Calculated properties

- trigonal ZnBaAsO [No. 164]: r²SCAN As 4p orbital occupancy per atom 4.1, occupied As 4p band centre relative to E_F -2.95 eV, O 2p orbital occupancy per atom 5.2, occupied O 2p band centre relative to E_F -3.07 eV
- Yb7Co4InGe12 [P4/m]: r²SCAN Ge 4p orbital occupancy per atom 2.7, occupied Ge 4p band centre relative to E_F -3.05 eV
- monoclinic Zr3CTe3 [No. 11]: r²SCAN Zr 4d orbital occupancy per atom 2.9, C 2p orbital occupancy per atom 3.3, occupied C 2p band centre relative to E_F -3.31 eV, Te 5s orbital occupancy per atom 1.8, occupied Te 5s band centre relative to E_F -11.24 eV, Te 5p orbital occupancy per atom 4.4
- PtCrGeO6 [P42nm]: r²SCAN Ge 4p orbital occupancy per atom 0.9, germanium 4p band centre (filled states only, valence band top at zero) -6.17 eV, O 2p orbital occupancy per atom 4.9, oxygen 2p band centre (filled states only, valence band top at zero) -4.28 eV